DFT results

| Crystal | Theory | Energy from the start [eV] |
|---|---|---|
| Si: silicon with 1 C, 1 O, 1 Si and 1 H added, structure a9f6d8 | PBEsol | -3.39 |